hexagonal caesium dithionate (#186) by r²SCAN -> largest longitudinal component of the piezoelectric stress tensor in any direction 0.35 C/m2, maximum longitudinal piezoelectric strain constant 24.2 pC/N, maximum shear piezoelectric coefficient d 19.7 pC/N, hydrostatic piezoelectric strain coefficient (magnitude) 21.1 pC/N, maximum g33 over all directions 373 mV m/N, max. coupling kt² 12.1 %